We ran HSE06 on Hf4PtPd in P4/mmm and found that its formation energy is -0.7 eV atom⁻¹.
When AgTlS2 in I-42d is calculated with BEEF-vdW, the formation energy is -0.2 eV atom⁻¹.
We ran HSE06 on PbCu2O2 in I41/amd and found that its formation energy is -0.6 eV atom⁻¹.
When Ti10AlGa in #12 is calculated with r²SCAN, the formation energy is -0.2 eV atom⁻¹.
We ran r²SCAN+rVV10 on Fe4Pd5 in I4/mmm (remark: doubtful: it includes the strain energy of another functional's geometry) and found that its formation energy is -0.1 eV atom⁻¹.
We ran PBEsol on CdIrAl2 in #63 and found that its formation energy is -0.4 eV atom⁻¹.
We ran r²SCAN on Sr2Ni2S5O in #38 and found that its formation energy is -1.1 eV atom⁻¹.
We ran LDA on BaGa2Ge2 in P-3m1 and found that its formation energy is -0.4 eV atom⁻¹.
When Au8In in #12 is calculated with r²SCAN (remark: doubtful: it includes the strain energy of another functional's geometry), the formation energy is -0.1 eV atom⁻¹.
We ran r²SCAN on Ba2Mg2SiGe in #26 and found that its formation energy is -0.5 eV atom⁻¹.
When A15 W3Si is calculated with PET-OMat-S (machine-learned potential), the formation energy is 0.0 eV atom⁻¹.
When In3GaTeSe3 in #6 is calculated with r²SCAN+rVV10 (remark: doubtful: it includes the strain energy of another functional's geometry), the formation energy is -0.6 eV atom⁻¹.
When Mg4Zn2CoNiF16 in #2 is calculated with PBEsol, the formation energy is -2.7 eV atom⁻¹.
We ran WC on MoNi2Al in #123 and found that its formation energy is -0.3 eV atom⁻¹.
We ran r²SCAN on Yb2Pd5Pt in I4/mmm and found that its formation energy is -0.7 eV atom⁻¹.
When a sheet of PdGeSe4 in P2/m (1 layer) is calculated with HSE06+D3(BJ) (remark: doubtful: it includes the strain energy of another functional's geometry), the formation energy is -0.1 eV atom⁻¹.